DFT results

formula & symmetry & functional & electronic density of states N(E$_F$) with SO coupling [per eV per atom] \\
\hline
tetragonal Ca$_2$Sn$_9$Sr & P4/mmm & DFT (r2SCAN) & 0.27 \\